Calculated properties

Within PET-OMat-S (machine-learned potential), LiVRuSi in F-43m is found to have a B0 of 170 GPa.
tetragonal Ti8Co7Ir in I4/mmm, tetragonal (at 4 gigapascals) was studied in HSE06 hybrid DFT, where its calculated energy band gap equals 0.0 eV.
orthorhombic VFeCoAg in Pmmm, orthorhombic was studied in PBEsol+SOC (remark: doubtful), where its magnetic moment equals 0.2 μB/atom.
Within r2SCAN meta-GGA, tetragonal La5AgS8 in I-4, tetragonal (+1.6% biaxial strain in (100), no Poisson relaxation) is found to have a total energy per atom referenced to zero strain of 5.398 meV atom⁻¹ and a mean in-plane stress (negative in compression) of 2.241 GPa.
orthorhombic Ta2RuCo3Ni2 in Cmmm, orthorhombic was studied in MACE-MPA-0 (machine-learned potential), where its B0 equals 244 GPa.
Within GGA-PBEsol, Fe3TlGe2 in P6/mmm (remark: not the ground state; doubtful) is found to have a spin-orbit-induced magnetic anisotropy energy (positive for an easy axis) of -0.179 meV atom⁻¹ and an orbital moment of the most magnetic element of 0.048 Bohr magnetons.
cubic IrSi2 in Fm-3m, cubic (in the unit cell of CoSi2) was studied in GGA-PBEsol, where its electronic density of states near the Fermi level (within about 0.2 eV) equals 0.242 states/eV per atom and its mean Fermi speed equals 10.76 10⁵ m/s.
Ni2Te3 in R-3m (at 4.5 GPa) was studied in DFT-LDA, where its electronic density of states near the Fermi level (within about 0.2 eV) equals 0.550 states/eV per atom.
Within PBE+U, rhombohedral GdAg3Cl6 in R-3, rhombohedral is found to have a magnetic moment of 0.7 μB/atom.
Within SevenNet-l3i5 (machine-learned potential), trigonal Sn4CGe3 in P3m1, trigonal is found to have a GH of 15.30 GPa, an E_Hill of 41.92 GPa, a c11 of 67.24 GPa, a c12 of 35.45 GPa, a c13 of 49.49 GPa and a c33 of 102.9 GPa.
Within r2SCAN meta-GGA, tetragonal La2MnZnAs2S2 in P-4m2, tetragonal ((100)-plane biaxial strain: +1%) is found to have a magnetic moment of 0.0 μB/atom.
Within r2SCAN meta-GGA, cubic SrMnIn3 in Pm-3m, cubic is found to have a maximum spin magnetic moment on a single atom of 3.188 Bohr magnetons.